At the RPBE//r2SCAN+rVV10 level, the reaction GaH* + Cl* + H2(g) → GaH2* + HCl(g) at a top Ga atom (originally bonded to 3 N and 2 Cl) on GaN(0001), with three Cl for every four top Ga atoms (1.05 nm² cell) (remark: not checked against measurements; a state may be metastable; the polar slab has an unscreened field) shows a ligand-uptake reaction energy of 2.99 eV.

According to harmonic transition-state theory on r2SCAN+rVV10//rev-vdW-DF2, CH3N(C)CHCH(O)N(CH2)CH3(ads) → CH3N(C)CHCH(O)N(CH)CH3(ads) + H(ads) on the Co(0001) surface (remark: the same calculation in rev-vdW-DF2 missed its lab check on barriers; its magnetic state may differ from rev-vdW-DF2's) has a decadic logarithm of the forward rate coefficient in s⁻¹ at 200 °C of 6.2, a decadic logarithm of the forward rate coefficient in s⁻¹ at 300 °C of 7.5, a decadic logarithm of the forward rate coefficient in s⁻¹ at 400 °C of 8.4 and a log10 of the reverse reaction rate per site in s⁻¹ at unit coverages and 300 °C of 5.2.